1. Li$_2$CrF$_4$ (lithium chromium fluoride) in C2/m: PBEsol+DMFT calculated energy band gap 3.2 eV
2. Pb$_2$S$_3$ (lead sulfide) in C2/c: HSE06 calculated energy band gap 1.2 eV
3. W$_2$Sn$_3$S$_2$Se$_8$ in P3m1: HSE06 calculated energy band gap 0.0 eV
4. Nb-Ag-Zn compound NbAg$_3$Zn$_2$ in P4/mmm, lattice parameters set to NbPd$_3$Zn$_2$ values: BEEF-vdW calculated energy band gap 0.0 eV
5. diplatinum silicide in P$\bar{6}$2m, +4.5% shear, axes [1$\bar{1}$00] and [11$\bar{2}$0]: r2SCAN calculated energy band gap 0.0 eV
6. CaPb$_2$Te$_3$ (calcium lead telluride) in Immm, [010] axis strained uniaxially by +1%: mBJ calculated energy band gap 1.5 eV
7. niobium monosulfide in Fm$\bar{3}$m: HSEsol calculated energy band gap 0.0 eV
8. calcium hafnate in R$\bar{3}$: HSE06 calculated energy band gap 6.8 eV
9. Ta4Co7Ag in R-3m: HSE06 calculated energy band gap 0.0 eV
10. Ni-Ag-In compound Ni$_5$Ag$_3$In$_4$ in P3m1: r2SCAN-L calculated energy band gap 0.0 eV
11. Ta5Mo in Cmmm, at 12 GPa: LDA calculated energy band gap 0.0 eV
12. KScIn$_2$Br$_6$ (potassium scandium indium bromide) in R3, R3 chemical order, 100% hetero-pairs: HSE06 calculated energy band gap 3.7 eV
13. Zn$_4$SbP$_3$I$_4$ in Cm: rev-vdW-DF2 calculated energy band gap 0.0 eV
14. CrCu2ZnN in P4/mmm: PBEsol calculated energy band gap 0.0 eV
15. Ag$_2$CdSnTe$_4$ (silver cadmium tin telluride) in I$\bar{4}$2m, uniaxial ε_[001] = +2%, ε$_⊥$ = 0: M11 calculated energy band gap 4.5 eV
16. Ge$_3$As$_2$Sb in C2/m, (001) in-plane biaxial strain of -1.5%: HSEsol calculated energy band gap 0.5 eV